- Au1 Pd5 (C2/m), (010) surface plane, 8.3 Å thin film: PET-OMat-S (machine-learned potential) surface energy γ 1.53 J m⁻²
- Pt5 Sc2 Zn1 (Pbam), (100) surface plane, 13.9 Å thin film: r2SCAN+SOC (remark: doubtful: it includes the strain energy of another functional's geometry) surface energy γ 2.11 J m⁻²